First-principles data

In$_{4}$P$_{3}$As (I$\bar{4}$2m), same cell size and shape as In$_{4}$P$_{3}$Sb | GGA-PBEsol | average nearest-neighbor distance ⟨d$_{NN}$⟩: 2.601 Å | average distance from the As site to its 4 nearest neighbors: 2.665 Å
cubic SrF2 (Fm-3m) | GGA-PBEsol | average nearest-neighbor distance ⟨d$_{NN}$⟩: 2.497 Å | unit-cell parameter a: 5.768 Å | average distance from the Sr site to its 8 nearest neighbors: 2.497 Å [experiment: a = 5.8 Å (300 K)]
LaGeSi (P63/mmc), on the lattice of LaCuSi | GGA-PBEsol | average nearest-neighbor distance ⟨d$_{NN}$⟩: 2.665 Å | average distance from the Ge site to its 3 nearest neighbors: 2.413 Å
zinc-blende BP (F$\bar{4}$3m), +2.4% uniaxial deformation along [001], cell otherwise fixed | GGA-PBEsol | average nearest-neighbor distance ⟨d$_{NN}$⟩: 1.973 Å | minimum first-shell distance around P: 1.973 Å | largest P–ligand distance in the first coordination shell: 1.973 Å
GaAl$_{2}$PSb$_{2}$ (Cm), same cell size and shape as GaAl$_{2}$PAs$_{2}$ | GGA-PBEsol | average nearest-neighbor distance ⟨d$_{NN}$⟩: 2.340 Å | average distance from the Sb site to its 4 nearest neighbors: 2.514 Å
cubic VFeSb, same cell size and shape as NbFeSb | GGA-PBEsol | average nearest-neighbor distance ⟨d$_{NN}$⟩: 2.550 Å | average distance from the V site to its 4 nearest neighbors: 2.550 Å
Ag2PtCl6 (Fm-3m), on the lattice of K2PtCl6 | r²SCAN | average nearest-neighbor distance ⟨d$_{NN}$⟩: 2.578 Å | average distance from the Ag site to its 12 nearest neighbors: 3.461 Å
TiGa$_{3}$ (P4/mmm), same cell size and shape as TiAl$_{3}$ | r²SCAN | average nearest-neighbor distance ⟨d$_{NN}$⟩: 2.764 Å | average distance from the Ga site to its 12 nearest neighbors: 2.865 Å